Simulation summary

Al₂SrH₂, (112̄0)-cut slab, about 14 Å thick, with O for the outermost H | PBEsol | DOS within ~0.2 eV of EF: 0.124 states/eV per atom
CuZrHfSi₄, (001)-cut slab, about 7 Å thick (on the ordered crystal's own axes), with Zn for the outermost Cu | HISS | DOS within ~0.2 eV of EF: 0.329 states/eV per atom
Al₅AuRu₄(110) surface in P4/mmm, 4.3 Å film | PBEsol | DOS within ~0.2 eV of EF: 1.242 states/eV per atom
Hf4ZrRh in P4/mmm, (110) surface, 6.8 Å film | rMS-RPBEl | DOS within ~0.2 eV of EF: 1.196 states/eV per atom
SnNi₂Y₂ in P4/mbm | MS-B86bl | DOS within ~0.2 eV of EF: 0.606 states/eV per atom
Ti₅CN₄(001) surface in I4/mmm, 10.6 Å film | LDA | DOS within ~0.2 eV of EF: 0.537 states/eV per atom
ZrScPSe(112̄0) surface in R3m, 5.5 Å film | v2-sregTM | DOS within ~0.2 eV of EF: 0.580 states/eV per atom
Al₄Co₅Fe(110) surface in P4/mmm, 6.0 Å film | r2SCAN | DOS within ~0.2 eV of EF: 0.460 states/eV per atom | degree of spin polarisation around EF: -4.65 % | maximum site-projected spin moment: 3.126 μ_B